First-principles data

According to optB88-vdW//rev-vdW-DF2, the reaction Si2H6* + F* → SiH3SiH2* + HF* on Mo(110) precovered with 7.1 F per nm² (1.12 nm² cell) (remark: the same calculation in rev-vdW-DF2 missed its lab check on clean surfaces' barriers; the layer rearranges into a higher form than its reference, and a lower one may exist; an adsorbed state may be short-lived; an adsorbate has partly split) has a reverse E$_a$ relative to isolated adsorbed products of 1.55 eV.